First-principles data

At the r²SCAN level, Hf29RuN40 in C2/m shows a formation energy of -1.79 eV/atom.
At the HSE06 level, NaAg3O4 in Pm-3n shows a formation energy of -0.19 eV/atom.